Calculated properties

With GGA-PBEsol, we obtain for Fe₂Co₄ZnSi (P4/mmm) (1 + 1 superlattice) a magnetization M of 1.2 μB per atom.
With r2SCAN+rVV10, we obtain for MnPtS₄ (C2/m) a magnetization M of 0.5 μB per atom.
With WC, we obtain for Fe2Pt2NiAuCu2 (P-4m2) (1 + 1 superlattice) a magnetization M of 1.0 μB per atom.
With GGA-PBEsol, we obtain for Co₄Al₃Si (P4/mmm) a magnetization M of 0.1 μB per atom.
Calculations on americium(III) oxychloride (P4/nmm) with GGA-PBEsol yield a magnetization M of 2.0 μB per atom.
With r²SCAN, we obtain for ordered MnPd₂Si₀.₅Ge₀.₅ (C2/m) (2 + 2 superlattice) (remark: doubtful: differences from other cells or methods may come from unequal k-meshes, smearings or other settings) a magnetization M of 1.1 μB per atom.
With PBEsol+SOC, we obtain for ordered MnFe₂Sn₀.₅Si₀.₅ (P4/mmm) (1 + 1 superlattice) a magnetization M of 0.8 μB per atom.
Calculations on Fe₃Ir₄Cu (P4/mmm) with r²SCAN (remark: not the ground state) yield a magnetization M of 1.2 μB per atom.
With HSE06, we obtain for ordered PtPdNiAl₀.₅Ga₀.₅ (Pmmm) (2 + 2 superlattice) (remark: doubtful: the cell isn't fully relaxed) a magnetization M of 0.2 μB per atom.
Calculations on LuHfMnNi₂ (Pmmm) (1 + 1 superlattice) with GGA-PBEsol yield a magnetization M of 0.6 μB per atom.
Calculations on Y₂FeAg (P4/mmm) with GGA-PBEsol yield a magnetization M of 0.0 μB per atom.
Calculations on MnNiN (P2₁2₁2) (2 + 2 superlattice) with HSE06 (remark: doubtful) yield a magnetization M of 0.8 μB per atom.
Calculations on Fe4InGa (P-3m1) (2 + 2 superlattice) with TASK yield a magnetization M of 1.7 μB per atom.
With r²SCAN, we obtain for MoBO4 (I-4) a magnetization M of 0.2 μB per atom.
With PBEsol+SOC, we obtain for half-Heusler TmPtSb a magnetization M of 0.5 μB per atom.
Calculations on ordered MnCo₂Si₀.₅Ge₀.₅ (P4/nmm) (2 + 2 superlattice) with GGA-PBEsol yield a magnetization M of 1.2 μB per atom.